Computed values

La2O9Si3 (space group C2/m, #12) by r²SCAN -> electron effective mass along the b axis 4.3 m₀, electron eff. mass (32° off the (100) normal) 15 m₀